DFT results

[r2SCAN meta-GGA] HgILaO₆ (space group No. 149) (remark: without LO-TO splitting): highest-frequency Γ mode without LO–TO splitting = 709 cm-1